Simulation summary

Q: What does ωB97M-V/SMD//B3LYP-D4 with no outer waters give for the aqueous conversion of [WO2(C3H2O4)(OH)(H2O)]⁻ (distorted octahedral, singlet, ligand bound by 2 carboxyl O) to [WO2(C3H2O4)(OH)]⁻ (trigonal bipyramidal, singlet, ligand bound by 2 carboxyl O) (balanced by liquid water; ligand, in any protonation state: malonate) (remark: not checked against measurements)?
A: The standard Gibbs energy change at 25 °C is 8.8 kJ/mol.

Task: estimate the ωB97M-V/SMD//B3LYP-D4 with no outer waters result for the aqueous conversion of [MoO3(H3SiO4)2(H2O)]²⁻ (distorted octahedral, singlet, ligand bound by 2 O, protonated at O ×6) to [MoO3(H3SiO4)2]²⁻ (trigonal bipyramidal, singlet, ligand bound by 2 O, protonated at O ×6) (balanced by liquid water; ligand, in any protonation state: silicate) (remark: not checked against measurements).
Answer: standard Gibbs energy change at 25 °C -5.1 kJ/mol

Task: estimate the ωB97M-V/SMD//B3LYP-D4 with 12 explicit outer waters and a learned potential's vibrations result for the aqueous conversion of [BiF(OH)(H2O)3]⁺ (square pyramidal, singlet) to [BiF(OH)(H2O)5]⁺ (pentagonal bipyramidal, singlet) (water gained or lost referenced to the liquid) (remark: not checked against measurements; unsure by about 10 kJ/mol).
Answer: standard Gibbs energy change at 25 °C 9.0 kJ/mol

Task: estimate the r2SCAN-D4/SMD//B3LYP-D4 with no outer waters result for the aqueous conversion of [In(NH3)3(H2O)3]³⁺ (octahedral, singlet) to [In(NH3)3(H2O)2]³⁺ (trigonal bipyramidal, singlet) (water gained or lost referenced to the liquid) (remark: not checked against measurements).
Answer: standard Gibbs energy change at 25 °C 24.8 kJ/mol

Q: What does ωB97M-V/SMD//B3LYP-D4 with 12 explicit outer waters and a learned potential's vibrations give for the aqueous conversion of [Ag(C5H7O2)(H2O)2] (T-shaped, singlet, ligand bound by 1 C) to [Ag(C5H7O2)(H2O)] (linear, singlet, ligand bound by 1 C) (balanced by liquid water; ligand, in any protonation state: acetylacetonate) (remark: not checked against measurements; unsure by about 10 kJ/mol)?
A: The standard Gibbs energy change at 25 °C is 9.0 kJ/mol.

Task: estimate the ωB97M-V/SMD//B3LYP-D4 with 12 explicit outer waters and a learned potential's vibrations result for the aqueous conversion of [Nb(SO4)(OH)3(H2O)2] (octahedral, singlet, ligand bound by 1 sulfuryl O) to [NbO(SO4)(OH)(H2O)3] (pentagonal bipyramidal, singlet, ligand bound by 2 sulfuryl O) (balanced by liquid water; ligand, in any protonation state: sulfate) (remark: not checked against measurements; unsure by about 10 kJ/mol).
Answer: standard Gibbs energy change at 25 °C 1.0 kJ/mol

Task: estimate the r2SCAN-D4/SMD//B3LYP-D4 with no outer waters result for the aqueous conversion of [Pb(CH2N5)(H2O)4]⁺ (roughly square pyramidal, singlet, ligand bound by 1 ring N) to [Pb(CH2N5)(H2O)3]⁺ (seesaw, singlet, ligand bound by 1 ring N) (balanced by liquid water; ligand, in any protonation state: 5-aminotetrazolate) (remark: not checked against measurements).
Answer: standard Gibbs energy change at 25 °C 6.2 kJ/mol

Task: estimate the PBE0-D3(BJ)/SMD//B3LYP-D4 with no outer waters result for the aqueous conversion of [TiO(H3SiO4)2(H2O)3] (distorted octahedral, singlet, ligand bound by 2 O, protonated at O ×6) to [Ti(H3SiO4)2(OH)2(H2O)] (trigonal bipyramidal, singlet, ligand bound by 2 O, protonated at O ×6) (balanced by liquid water; ligand, in any protonation state: silicate) (remark: not checked against measurements).
Answer: standard Gibbs energy change at 25 °C -20.1 kJ/mol

Q: What does ωB97M-V/SMD//B3LYP-D4 with no outer waters give for the aqueous conversion of [NbO(H3SiO4)(OH)3(H2O)]⁻ (distorted octahedral, singlet, ligand bound by 1 O, protonated at O ×3) to [NbO(H2SiO4)(OH)2(H2O)]⁻ (octahedral, singlet, ligand bound by 2 O, protonated at O ×2) (balanced by liquid water; ligand, in any protonation state: silicate) (remark: not checked against measurements)?
A: The standard Gibbs energy change at 25 °C is 12.2 kJ/mol.

Task: estimate the ωB97M-V/SMD//B3LYP-D4 with no outer waters result for the aqueous conversion of [WF5(H2O)] (octahedral, doublet) to [WF5(H2O)2] (pentagonal bipyramidal, doublet) (balanced by liquid water) (remark: not checked against measurements).
Answer: standard Gibbs energy change at 25 °C 23.3 kJ/mol

Task: estimate the PBE0-D3(BJ)/SMD//B3LYP-D4 with no outer waters result for the aqueous conversion of [Sc(C4H4O6)(H2O)4]⁺ (pentagonal bipyramidal, singlet, ligand bound by 1 alcohol OH and 2 carboxyl O, protonated at alcohol O and coordinated alcohol O) to [Sc(C4H4O6)(H2O)3]⁺ (octahedral, singlet, ligand bound by 1 alcohol OH and 2 carboxyl O, protonated at alcohol O and coordinated alcohol O) (balanced by liquid water; ligand, in any protonation state: L-tartrate) (remark: not checked against measurements).
Answer: standard Gibbs energy change at 25 °C 7.1 kJ/mol

Q: What does ωB97M-V/SMD//B3LYP-D4 with 12 explicit outer waters and a learned potential's vibrations give for the aqueous conversion of [Fe(C6H5O7)(H2O)3] (octahedral, sextet, ligand bound by 1 alcohol O and 2 carboxyl O, protonated at carboxyl O) to [Fe(C6H6O7)(OH)(H2O)2] (octahedral, sextet, ligand bound by 1 alcohol OH and 2 carboxyl O, protonated at carboxyl O and coordinated alcohol O) (balanced by liquid water; ligand, in any protonation state: citrate) (remark: not checked against measurements; unsure by about 10 kJ/mol)?
A: The standard Gibbs energy change at 25 °C is 13.0 kJ/mol.

Q: What does ωB97M-V/SMD//B3LYP-D4 with no outer waters give for the aqueous conversion of [CeF(OH)(H2O)6]²⁺ (square antiprismatic, singlet) to [CeF(OH)(H2O)7]²⁺ (tricapped trigonal prismatic, singlet) (water gained or lost referenced to the liquid) (remark: not checked against measurements)?
A: The standard Gibbs energy change at 25 °C is 14.9 kJ/mol.

Task: estimate the ωB97M-V/SMD//B3LYP-D4 with no outer waters result for the aqueous conversion of [NiF3(H2O)3]⁻ (octahedral, triplet) to [NiF3(H2O)2]⁻ (square pyramidal, triplet) (water gained or lost referenced to the liquid) (remark: not checked against measurements).
Answer: standard Gibbs energy change at 25 °C 5.3 kJ/mol

Task: estimate the r2SCAN-D4/SMD//B3LYP-D4 with no outer waters result for the aqueous conversion of [Pd(SO4)(H2O)3] (square planar, singlet, ligand bound by 1 sulfuryl O) to [Pd(SO4)(H2O)2] (square planar, singlet, ligand bound by 2 sulfuryl O) (balanced by liquid water; ligand, in any protonation state: sulfate) (remark: not checked against measurements).
Answer: standard Gibbs energy change at 25 °C -0.9 kJ/mol

Q: What does LC-ωPBE-D3(BJ)/SMD//B3LYP-D4 with no outer waters give for the aqueous conversion of [Zn(C2H3N3)2(H2O)4]²⁺ (octahedral, singlet, ligand bound by 2 ring N, protonated at ring N ×2) to [Zn(C2H3N3)2(H2O)3]²⁺ (trigonal bipyramidal, singlet, ligand bound by 2 ring N, protonated at ring N ×2) (balanced by liquid water; ligand, in any protonation state: 1,2,4-triazole) (remark: not checked against measurements)?
A: The standard Gibbs energy change at 25 °C is -8.1 kJ/mol.

Q: What does ωB97M-V/SMD//B3LYP-D4 with no outer waters give for the aqueous conversion of [Zn(C4H5NO4)(H2O)3] (octahedral, singlet, ligand bound by 1 amine N and 2 carboxyl O) to [Zn(C4H5NO4)(H2O)4] (octahedral, singlet, ligand bound by 1 amine N and 1 carboxyl O) (balanced by liquid water; ligand, in any protonation state: L-aspartate) (remark: not checked against measurements)?
A: The standard Gibbs energy change at 25 °C is 17.9 kJ/mol.

Q: What does r2SCAN-D4/SMD//B3LYP-D4 with no outer waters give for the aqueous conversion of [Sr(C4H4O6)(H2O)7] (capped square antiprismatic, singlet, ligand bound by 2 carboxyl O, protonated at alcohol O ×2) to [Sr(C4H4O6)(H2O)5] (dodecahedral, singlet, ligand bound by 2 alcohol OH and 1 carboxyl O, protonated at coordinated alcohol O ×2) (balanced by liquid water; ligand, in any protonation state: L-tartrate) (remark: not checked against measurements)?
A: The standard Gibbs energy change at 25 °C is -10.3 kJ/mol.

Task: estimate the PBE0-D3(BJ)/SMD//B3LYP-D4 with no outer waters result for the aqueous conversion of [Mn(H2PO4)(H2O)5]⁺ (octahedral, sextet, ligand bound by 1 phosphoryl O, protonated at phosphoryl O ×2) to [Mn(H2PO4)(H2O)4]⁺ (trigonal bipyramidal, sextet, ligand bound by 1 phosphoryl O, protonated at phosphoryl O ×2) (balanced by liquid water; ligand, in any protonation state: phosphate) (remark: not checked against measurements).
Answer: standard Gibbs energy change at 25 °C 14.8 kJ/mol

Task: estimate the PBE0-D3(BJ)/SMD//B3LYP-D4 with no outer waters result for the aqueous conversion of [Cu(NH2OH)(H2O)5]²⁺ (octahedral, doublet, ligand bound by 1 amine N, protonated at O on N) to [Cu(NH2OH)(H2O)4]²⁺ (square pyramidal, doublet, ligand bound by 1 amine N, protonated at O on N) (balanced by liquid water; ligand, in any protonation state: hydroxylamine) (remark: not checked against measurements).
Answer: standard Gibbs energy change at 25 °C 6.6 kJ/mol

Task: estimate the ωB97M-V/SMD//B3LYP-D4 with no outer waters result for the aqueous conversion of [W(OH)5(H2O)]⁻ (distorted octahedral, triplet) to [W(OH)5]⁻ (trigonal bipyramidal, triplet) (water gained or lost referenced to the liquid) (remark: not checked against measurements).
Answer: standard Gibbs energy change at 25 °C -3.0 kJ/mol

Q: What does r2SCAN-D4/SMD//B3LYP-D4 with no outer waters give for the aqueous conversion of [Ce(H3SiO4)(H2O)7]³⁺ (square antiprismatic, singlet, ligand bound by 1 O, protonated at O ×3) to [Ce(H3SiO4)(H2O)6]³⁺ (capped octahedral, singlet, ligand bound by 1 O, protonated at O ×3) (balanced by liquid water; ligand, in any protonation state: silicate) (remark: not checked against measurements)?
A: The standard Gibbs energy change at 25 °C is 16.9 kJ/mol.

Q: What does r2SCAN-D4/SMD//B3LYP-D4 with no outer waters give for the aqueous conversion of [PbF2(H2O)] (distorted trigonal pyramidal, singlet) to [PbF2] (bent, singlet) (water gained or lost referenced to the liquid) (remark: not checked against measurements)?
A: The standard Gibbs energy change at 25 °C is 12.6 kJ/mol.

Q: What does r2SCAN-D4/SMD//B3LYP-D4 with no outer waters give for the aqueous conversion of [MoO2(C6H5O2)(OH)(H2O)] (distorted octahedral, singlet, ligand bound by 1 phenolic O and 1 phenolic OH, protonated at coordinated phenolic O) to [MoO2(C6H5O2)(OH)] (trigonal bipyramidal, singlet, ligand bound by 1 phenolic O and 1 phenolic OH, protonated at coordinated phenolic O) (balanced by liquid water; ligand, in any protonation state: catecholate) (remark: not checked against measurements)?
A: The standard Gibbs energy change at 25 °C is 7.6 kJ/mol.

Task: estimate the ωB97M-V/SMD//B3LYP-D4 with 12 explicit outer waters and a learned potential's vibrations result for the aqueous conversion of [Bi(NH2OH)(H2O)7]³⁺ (dodecahedral, singlet, ligand bound by 1 O on N, protonated at amine N) to [Bi(NH2OH)(H2O)6]³⁺ (capped trigonal prismatic, singlet, ligand bound by 1 O on N, protonated at amine N) (balanced by liquid water; ligand, in any protonation state: hydroxylamine) (remark: not checked against measurements; unsure by about 10 kJ/mol).
Answer: standard Gibbs energy change at 25 °C 17.0 kJ/mol

Q: What does PBE0-D3(BJ)/SMD//B3LYP-D4 with no outer waters give for the aqueous conversion of [Hg(NH3)2(H2O)3]²⁺ (trigonal bipyramidal, singlet) to [Hg(NH3)2]²⁺ (linear, singlet) (water gained or lost referenced to the liquid) (remark: not checked against measurements)?
A: The standard Gibbs energy change at 25 °C is -7.6 kJ/mol.

Task: estimate the r2SCAN-D4/SMD//B3LYP-D4 with no outer waters result for the aqueous conversion of [Ni(SO4)(H2O)5] (octahedral, triplet, ligand bound by 1 sulfuryl O) to [Ni(SO4)(H2O)4] (octahedral, triplet, ligand bound by 2 sulfuryl O) (balanced by liquid water; ligand, in any protonation state: sulfate) (remark: not checked against measurements).
Answer: standard Gibbs energy change at 25 °C 15.6 kJ/mol

Task: estimate the ωB97M-V/SMD//B3LYP-D4 with 12 explicit outer waters and a learned potential's vibrations result for the aqueous conversion of [WO2(C2H3O2)(OH)2(H2O)]⁻ (octahedral, singlet, ligand bound by 1 carboxyl O) to [WO2(C2H3O2)(OH)2]⁻ (octahedral, singlet, ligand bound by 2 carboxyl O) (balanced by liquid water; ligand, in any protonation state: acetate) (remark: not checked against measurements; unsure by about 10 kJ/mol).
Answer: standard Gibbs energy change at 25 °C 13.0 kJ/mol

Q: What does r2SCAN-D4/SMD//B3LYP-D4 with no outer waters give for the aqueous conversion of [Zn(C2H2O2S)(H2O)4] (octahedral, singlet, ligand bound by 1 carboxyl O and 1 thiol S) to [Zn(C2H2O2S)(H2O)3] (trigonal bipyramidal, singlet, ligand bound by 1 carboxyl O and 1 thiol S) (balanced by liquid water; ligand, in any protonation state: thioglycolate) (remark: not checked against measurements)?
A: The standard Gibbs energy change at 25 °C is -9.4 kJ/mol.

Task: estimate the LC-ωPBE-D3(BJ)/SMD//B3LYP-D4 with no outer waters result for the aqueous conversion of [VO(C6H5O2)(OH)(H2O)2]⁺ (distorted octahedral, singlet, ligand bound by 1 phenolic O and 1 phenolic OH, protonated at coordinated phenolic O) to [VO(C6H5O2)(OH)(H2O)3]⁺ (octahedral, singlet, ligand bound by 1 phenolic O, protonated at phenolic O) (balanced by liquid water; ligand, in any protonation state: catecholate) (remark: not checked against measurements).
Answer: standard Gibbs energy change at 25 °C 15.6 kJ/mol

Q: What does ωB97M-V/SMD//B3LYP-D4 with no outer waters give for the aqueous conversion of [Cd(C2H3O2)(H2O)6]⁺ (pentagonal bipyramidal, singlet, ligand bound by 1 carboxyl O) to [Cd(C2H3O2)(H2O)5]⁺ (octahedral, singlet, ligand bound by 1 carboxyl O) (balanced by liquid water; ligand, in any protonation state: acetate) (remark: not checked against measurements)?
A: The standard Gibbs energy change at 25 °C is -12.8 kJ/mol.

Task: estimate the r2SCAN-D4/SMD//B3LYP-D4 with no outer waters result for the aqueous conversion of [RuO3(OH)(H2O)]⁻ (trigonal bipyramidal, triplet) to [RuO2(OH)3]⁻ (trigonal bipyramidal, triplet) (water gained or lost referenced to the liquid) (remark: not checked against measurements).
Answer: standard Gibbs energy change at 25 °C 4.1 kJ/mol